First-principles data

When Ni3In2Ge (space group P6/mmm) is calculated with DFT (PBEsol), the C33 is 234.7 GPa, the C44 is 48.32 GPa, the Poisson's ratio (Hill) is 0.321, the longitudinal sound velocity v_l (polycrystalline) is 4.889 km s⁻¹, the aggregate shear-wave velocity V_S is 2.508 km s⁻¹ and the Debye characteristic temperature from elastic data is 333.1 K.
We ran GFN1-xTB (tight binding) on Ti6O (space group P-31m) (+3.6% uniaxial strain along [0001]) (remark: without LO-TO splitting) and found that its highest optical phonon frequency at Γ is 303 cm^-1.
We ran DFT (PBEsol) on CsTaTeO6 (space group No. 149) and found that its formation energy from the elements is -1.96 eV/atom.
When YSc3S4 (space group Pm-3m) is calculated with r2SCAN meta-GGA, the formation energy from the elements is -2.13 eV/atom.
When RuAlCl6 (space group No. 166) (under uniaxial strain of -1% in the [0001] direction) is calculated with DFT-LDA (remark: not the ground state), the max. atomic spin moment m_s is 0.709 Bohr magnetons.
When IrPtSn4 (space group P4/mmm) is calculated with HISS+SOC (remark: doubtful), the ΔH_mix relative to PtSn2 (Fm-3m) and IrSn2 (Fm-3m) is -45.67 meV atom⁻¹.
We ran r2SCAN meta-GGA on MgAl2O4 (space group No. 63) (under uniaxial strain of +1% in the [001] direction) and found that its maximum first-shell Mg–neighbour separation r_max is 2.202 Å and its ⟨ε_⊥⟩ is -0.207 %.
When Ta2WRu3 (space group Amm2) is calculated with DFT (PBEsol), the B_0 is 278 GPa.
When Cu2AlGaS4 (space group I-4) is calculated with DFT (PBEsol), the formation energy from the elements is -0.73 eV/atom.
When BeZn3O4 (space group No. 121) (P = 2.5 GPa) is calculated with SevenNet-0 (machine-learned potential), the V/N is 10.6 Å³/atom.
When MgAg2Cu (space group No. 139) is calculated with DFT-LDA, the V/N is 15.0 Å³/atom.
We ran r2SCAN+D3(BJ) on PdGeS4 (space group No. 12) and found that its D_calc is 4.465 g/cm³, its average distance from each atom to its closest neighbor is 2.376 Å, its lattice constant a is 11.27 Å, its lattice constant b is 3.455 Å, its lattice parameter c is 5.963 Å and its cell angle beta (conventional cell) is 100.2 °.
When Mo2SiGe3 (space group No. 38) is calculated with DFT (PBEsol), the B_0 is 189 GPa.
We ran MACE-MPA-0 (machine-learned potential) on BiAlPAs (space group Cc) and found that its lowest zone-center optical phonon frequency (negative if imaginary) is 31.00 cm^-1.
We ran PET-OMAD-S (machine-learned potential) on VIr (space group No. 51) (at the lattice parameters of CrIr) and found that its lowest zone-center optical phonon frequency (negative if imaginary) is 125.0 cm^-1.
We ran PBE0 on MgZnSn2P3Sb (space group No. 1) and found that its V/N is 25.8 Å³/atom.
We ran DFT (PBEsol) on Ba2GeO4 (space group Fddd) and found that its calculated lowest direct bandgap is 3.668 eV.
We ran OFR2 on MgTaIr2 (space group No. 123) and found that its V/N is 15.4 Å³/atom.
When Pb2ZrNbO6 (space group No. 160) is calculated with DFT-LDA, the electronic DOS in a window of about ±0.2 eV centered on the Fermi energy is 0.391 states/eV per atom.
We ran r2SCAN meta-GGA on HfTiRuPtSb2 (space group Cc) (+2.4% uniaxial strain along [010]) and found that its maximum first-shell Ti–neighbour separation r_max is 3.250 Å and its ⟨ε_⊥⟩ is -0.697 %.
When HfZr2Se3Te3 (space group No. 156) (P = 1.5 GPa) is calculated with r2SCAN+D3(BJ), the lowest zone-center optical phonon frequency (negative if imaginary) is 23.36 cm^-1.
When CuAl7 (space group No. 2) is calculated with HSE06 hybrid DFT, the electronic DOS in a window of about ±0.2 eV centered on the Fermi energy is 0.341 states/eV per atom.
We ran MS1 on ZrTa2Mo6 (space group No. 162) and found that its calculated band gap is 0.00 eV.
We ran r2SCAN meta-GGA on RbGeAs (space group P3m1) (on the lattice of KGeAs) and found that its average distance from each atom to its closest neighbor is 2.805 Å and its ⟨d_NN⟩ (Rb site, 6-fold coordination) is 3.385 Å.
When NaGdSe2 (space group No. 166) is calculated with PET-OMat-S (machine-learned potential) (remark: without LO-TO splitting), the highest optical phonon frequency at Γ is 180 cm^-1.
We ran PET-OMAD-S (machine-learned potential) on In3Ga2P4Sb (space group No. 160) (biaxial ε_∥ = +1.6%, (0001) plane) and found that its V/N is 25.4 Å³/atom.
When Sc4HfTiIn6 (space group No. 139) is calculated with PET-OMat-S (machine-learned potential), the V/N is 21.8 Å³/atom.
When CaAg2 (space group No. 74) (biaxial ε_∥ = -3%, (010) plane) is calculated with HSE06 hybrid DFT, the electronic DOS in a window of about ±0.2 eV centered on the Fermi energy is 0.326 states/eV per atom, the strain energy per atom is 16.38 meV atom⁻¹ and the mean biaxial stress (tension positive) is -3.705 GPa.
We ran RS-DDH on SrSe (space group No. 194) and found that its calculated lowest direct bandgap is 3.766 eV. Measurements on SrSe (NaCl type, Fm-3m) find a smallest direct gap of 4.47 eV (single crystal, 2 K, direct gap at X point).
We ran PET-OMAD-S (machine-learned potential) on Cs3K3BrCl2I3 (space group No. 8) and found that its formation energy from the elements is -1.77 eV/atom.
When NaAlS2 (space group P-3m1) is calculated with PET-OMat-S (machine-learned potential), the G_VRH is 35.25 GPa, the Young's modulus (Voigt–Reuss–Hill average) is 88.01 GPa, the C11 is 129.7 GPa, the C12 is 41.44 GPa, the C13 is 19.17 GPa and the C33 is 110.8 GPa.
We ran DFT (PBEsol) on FeRh4Ge3 (space group No. 123) and found that its magnetization M is 0.46 Bohr magnetons per atom.